DFT results

[r2SCAN-D4/SMD//B3LYP-D4] aqueous cleavage of the Si-Si bond of SiH(NH2)2-SiH3 (a cluster model of silicon-rich nitride) by HF, 3 extra explicit H2O, [etchant] = 1 M, associative pathway (remark: this method missed its lab check; the change with temperature is unreliable; probably overstates the barrier, as another protonated group would leave first): log10 of the Eyring rate per bond in s⁻¹ (80 °C, 1 mol/L of etchant) = 5.1
[LC-ωPBE-D3(BJ)/SMD//B3LYP-D4] breaking of the silicon-oxygen (Si-O) bond of Si(CF3)(OH)2-OSiH3, a cluster model of a low-k film or a silane monolayer, by H3PO4 in water, 3 extra explicit H2O, [etchant] = 1 M, associative pathway (remark: this method missed its lab check; the change with temperature is unreliable): log10 of the Eyring rate per bond in s⁻¹ (80 °C, 1 mol/L of etchant) = 3.4, log10 of the Eyring rate per bond in s⁻¹ (160 °C, 1 mol/L of etchant) = 3.0
[r2SCAN-D4/SMD//B3LYP-D4] HF2⁻ attack on a TaO(OH)2-OTaO(OH)2 cluster representing Ta2O5 with Ta–O bond rupture in aqueous medium, no extra explicit H2O, [etchant] = 1 M, pathway where the new group coordinates to the metal first (remark: this method missed its lab check; the change with temperature is unreliable; rough, as its top isn't a saddle; the metal has fewer neighbors than in many solids, so may react far more easily than its film; the metal may hold too few waters; with so few waters the barrier may be far off; ωB97M-V's barriers on metals are below measured ones; forms with a further bridge, which can be much lower, were left out): log10 of the Eyring rate per bond in s⁻¹ (80 °C, 1 mol/L of etchant) = 5.6
[PBE0-D3(BJ)/SMD//B3LYP-D4] F⁻-induced Mo–O bond scission in the MoO3 model cluster MoO2(OH)-OMoO2OH in water, 2 added explicit waters, c(etchant) = 1 mol/L, via initial addition of the new group to the metal (remark: this method missed its lab check; the change with temperature is unreliable; the metal has fewer neighbors than in many solids, so may react far more easily than its film; the metal may hold too few waters; ωB97M-V's barriers on metals are below measured ones; forms with a further bridge, which can be much lower, were left out): log10 of the Eyring rate per bond in s⁻¹ (80 °C, 1 mol/L of etchant) = 8.6